Calculated properties

At the DFT (PBEsol) level, Ca2AlNbO6 in Fm-3m, #225 shows a mean electronic relative permittivity of 4.677, a long-wavelength refractive index (mean over directions) of 2.163 and a birefringence (extraordinary less ordinary index) of 0.000.
At the DFT (PBEsol) level, Mg3CdHg2S6 in C2/m, #12 shows a mean electronic relative permittivity of 6.028 and a long-wavelength refractive index (mean over directions) of 2.455.
At the AK13 level, BaInSb in P3m1 (remark: doubtful) shows a mean electronic relative permittivity of 15.25 and a long-wavelength refractive index (mean over directions) of 3.905.
At the r2SCAN meta-GGA level, Ba2Lu2O5 in P4/mmm, #123 (+1.5% biaxial strain in the (001) plane) shows a mean electronic relative permittivity of 4.007, a long-wavelength refractive index (mean over directions) of 2.002 and a birefringence (extraordinary less ordinary index) of 0.037.
At the DFT (PBEsol) level, K5ClI4 in Immm shows a mean electronic relative permittivity of 2.859 and a long-wavelength refractive index (mean over directions) of 1.691.
According to DFT (PBEsol), Li3BrI2 in I4/mmm, #139 has a mean electronic relative permittivity of 4.064, a long-wavelength refractive index (mean over directions) of 2.016 and a birefringence (extraordinary less ordinary index) of -0.018.
At the DFT (PBEsol) level, CdZn4S3Te2 in Imm2, #44 (remark: doubtful) shows a mean electronic relative permittivity of 7.600 and a long-wavelength refractive index (mean over directions) of 2.757.
According to DFT (PBEsol), CsPd2H in Fd-3m, #227 (remark: doubtful) has a mean electronic relative permittivity of 11.22 and a long-wavelength refractive index (mean over directions) of 3.350.